Au by LDA => D(E) averaged from about 0.2 eV below to about 0.2 eV above EF 0.280 states/eV per atom, Fermi velocity averaged over the Fermi surface 13.43 10⁵ m/s, isotropic shear modulus μ (Hill approximation) 24.34 GPa, Young's modulus E in the Hill approximation 70.08 GPa, Poisson's ratio νH in the Hill approximation 0.440, aggregate compressional wave velocity VP 3.389 km s⁻¹; vs experiment: shear modulus = 28.5 GPa (fcc), Young's modulus = 80 GPa (fcc, 293 K), Poisson's ratio = 0.44 (293 K), longitudinal speed of sound = 3240 m/s (293 K, hard drawn)
Ti₃Se₂Te₄ in #156, +4.5% uniaxial strain along [11-20] by vdW-DF => D(E) averaged from about 0.2 eV below to about 0.2 eV above EF 0.394 states/eV per atom